Formula & Space group & Functional & Result \\
\hline
BaBiCuSe3 & P21/m & r2SCAN+rVV10 & shear modulus 24.7 GPa; Young's modulus 62.7 GPa; Poisson ratio 0.27; density 6.46 g/cm³; hydrostatic bulk modulus 45.3 GPa; universal anisotropy index 0.66 \\
CoPd5As & P4/mmm & r²SCAN & field gradient Vzz (Co) -2.12 ×10²¹ V/m²; field gradient's asymmetry (Co) 0.00; quadrupole coupling size (Co) 21.5 MHz; highest NQR line (Co) 4.61 MHz; field gradient Vzz (As) 0.72 ×10²¹ V/m²; field gradient's asymmetry (As) 0.00 \\
KTlBeBr4 & P21/m & r2SCAN+rVV10 & distance to the next valence band 0.00 eV \\
Y5Al4 & C2/m & r²SCAN & states at the Fermi level 0.51 per eV per atom \\
Chevrel-phase TmMo6S8 & - & r²SCAN & plasma frequency 1.50 eV; rms Fermi velocity 2.09 ×10⁵ m/s; resistivity times mean free path 46.9 ×10⁻¹⁶ Ω m²; lowest plasma frequency 1.03 eV; highest plasma frequency 2.15 eV; resistivity times mean free path along best axis 22.6 ×10⁻¹⁶ Ω m² \\
Hf3Ni4Bi2Sb2 & I-42m & r²SCAN & gap slope with pressure -0.8 meV/GPa; calculated gap slope with log volume 0.09 eV; calculated least direct gap slope with log volume -0.12 eV; hydrostatic bulk modulus 115 GPa \\
Y2HfO5 & C2/c & HSE & calculated least direct gap 6.36 eV; calculated band gap with spin-orbit coupling 6.24 eV; calculated least direct gap with spin-orbit coupling 6.36 eV \\
CuCoF5 & C2/c & r2SCAN+U & mean electron mass 36.00 electron masses \\